DFT results

monoclinic Na2NbSe3 in No. 12
functional: HSE06
calculated band-gap energy: 1.04 eV

triclinic BeB2CN4 in No. 1
functional: rev-vdW-DF2
calculated band-gap energy: 2.92 eV

tetragonal Be3GeAs2Te2 in No. 115
functional: HSE06
calculated band-gap energy: 1.25 eV

trigonal NaIrSe2 in No. 164
functional: r2SCAN+rVV10
calculated band-gap energy: 1.10 eV

B3 beryllium sulfide
functional: an optimally tuned hybrid
calculated band-gap energy: 4.90 eV
expt.: band gap = 5.5 eV

orthorhombic LaAg2Ti2NbO9 in No. 69
functional: r2SCANh
calculated band-gap energy: 2.67 eV

Rh2WO6 in P-31m
functional: HSE06
calculated band-gap energy: 1.23 eV

Ba2Hf3O8 in C2/m
functional: HSE06
calculated band-gap energy: 5.70 eV

Mg2NbO2F3 in Pmn21
functional: HSE06
calculated band-gap energy: 2.38 eV

tetragonal InGa2AlSb4 in No. 111
functional: DD-RSH-CAM with spin-orbit coupling
calculated band-gap energy: 0.68 eV

triclinic (Te2S2)(SO3F)2 in No. 2
functional: HSE06+D3
calculated band-gap energy: 1.90 eV

KNaMgGeO4 in Pca21
functional: HSE06
calculated band-gap energy: 5.37 eV